DFT results

We ran PBEsol on Ag<sub>2</sub>CuAuPd<sub>2</sub>Sn<sub>2</sub> in Pm (m/n superlattice, m = 2, n = 2) and found that its mean Cu–neighbor distance (12 nearest neighbors) is 2.833 Å and its mean Au–neighbor distance (12 nearest neighbors) is 2.899 Å.
We ran PBE on TiNbCuRuAl4 in Pmm2 (1 + 1 superlattice) and found that its mean Cu–neighbor distance (12 nearest neighbors) is 2.801 Å.